Computed values

* ordered Nb2CSe0.5S0.5Te [No. 8], +0.5% biaxial strain in the (100) plane: DFT-r2SCAN mean density of states in a window of roughly ±0.2 eV centred on E_F 0.168 states/eV per atom
* lutetium gallium aluminum nitride Lu3GaAlN5 [No. 107], on the lattice of Sc3GaAlN5: DFT-r2SCAN mean density of states in a window of roughly ±0.2 eV centred on E_F 0.015 states/eV per atom
* ordered Sr0.5Ca0.5PtGa [No. 164], on the lattice of SrYPt2Ga2: r2SCAN+SOC mean density of states in a window of roughly ±0.2 eV centred on E_F 0.554 states/eV per atom
* Al4N3P [No. 156]: DFT (LDA) mean density of states in a window of roughly ±0.2 eV centred on E_F 0.086 states/eV per atom
* Y6Al2C [Fm-3m], on the lattice of Y6Al2O: DFT-HSE06 (remark: doubtful: the average over energy may be far from the value at the Fermi level itself, and can even change the other way) mean density of states in a window of roughly ±0.2 eV centred on E_F 0.537 states/eV per atom
* tetragonal diplatinum silicide, +5.4% shear strain between [110] and [001]: DFT-r2SCAN mean density of states in a window of roughly ±0.2 eV centred on E_F 0.235 states/eV per atom, avg. Fermi velocity v_F 11.03 10⁵ m/s, ΔE vs. the undeformed cell 8.473 meV/atom, τ 3.312 GPa
* copper palladium arsenide CuPdAs [No. 129], on the lattice of RhPdAs: DFT-PBEsol mean density of states in a window of roughly ±0.2 eV centred on E_F 0.469 states/eV per atom, direction-averaged ω_p 6.676 eV, in-plane Drude plasma frequency 7.091 eV, Drude plasma energy ħω_p along the c axis 5.757 eV, orientationally averaged ρλ figure of merit 8.558 10⁻¹⁶ Ω m², resistivity–mean free path product in the basal plane 7.662 10⁻¹⁶ Ω m²
* Nb4InC2Te [No. 187]: DFT-HSE06 mean density of states in a window of roughly ±0.2 eV centred on E_F 0.419 states/eV per atom
* VSe [P-6m2]: DFT-PBEsol mean density of states in a window of roughly ±0.2 eV centred on E_F 0.865 states/eV per atom, avg. Fermi velocity v_F 3.072 10⁵ m/s, modulus of rigidity (Hill average) 100.3 GPa, VRH Young's modulus 246.5 GPa, c11 245.8 GPa, c12 81.00 GPa
* InGa3NAs3 [No. 6], +3% biaxial strain in the (010) plane, other dimensions held: DFT-r2SCAN mean density of states in a window of roughly ±0.2 eV centred on E_F 0.045 states/eV per atom, ΔE vs. the undeformed cell 22.20 meV/atom, direction-averaged in-plane stress σ_ip (positive for tension) 5.340 GPa
* CaLaCu2As2 [P-3m1]: r2SCAN+rVV10 mean density of states in a window of roughly ±0.2 eV centred on E_F 0.310 states/eV per atom
* nickel selenide Ni2Se [No. 63]: DFT (LDA) mean density of states in a window of roughly ±0.2 eV centred on E_F 1.124 states/eV per atom
* cobalt gold phosphide CoAuP [No. 129]: r2SCAN+rVV10 mean density of states in a window of roughly ±0.2 eV centred on E_F 0.721 states/eV per atom
* B11 TiAu [No. 129], +1.6% uniaxial strain along [001]: HISS mean density of states in a window of roughly ±0.2 eV centred on E_F 0.342 states/eV per atom, avg. Fermi velocity v_F 6.496 10⁵ m/s
* V2Nb2CN3 [No. 38]: DFT-r2SCAN mean density of states in a window of roughly ±0.2 eV centred on E_F 0.511 states/eV per atom
* Y-Ir-In compound Y2Ir2In [No. 71], -1.5% biaxial strain in the (100) plane: DFT-HSE06 mean density of states in a window of roughly ±0.2 eV centred on E_F 0.460 states/eV per atom, ΔE vs. the undeformed cell 5.173 meV/atom, direction-averaged in-plane stress σ_ip (positive for tension) -2.701 GPa